First-principles data

| Compound | Symmetry | experimental value | Functional | Remark | Formation energy from the elements [eV/atom] |
|---|---|---|---|---|---|
| orthorhombic Ta2O5 | Pbam, No. 55 | Ta2O5 (phase not stated): formation enthalpy -2091.6 kJ/mol (298 K) | r²SCAN | - | -2.97 |
| L10 MnPd | - | - | PBE | - | -0.27 |
| rhombohedral VW | R-3m, No. 166 | - | PBE | - | 0.30 |
| rhombohedral Li2Pd | R3m, No. 160 | - | PW91 | - | -0.31 |
| hexagonal MgZn2O3 | P63mc, No. 186 | - | r2SCAN+D3(BJ) | doubtful: it includes the strain energy of another functional's geometry | -2.09 |
| monoclinic In3Ag5O4 | Cm, No. 8 | - | PBEsol | - | -0.23 |
| rhombohedral ordered Cd0.5Zn0.5Si0.5Ge0.5O3 | R3, No. 146 | - | MACE-MPA-0 (machine-learned potential) | - | -1.91 |
| rhombohedral ordered Ga0.5Al1.5O3 | R32, No. 155 | - | r²SCAN | doubtful: it includes the strain energy of another functional's geometry | -3.04 |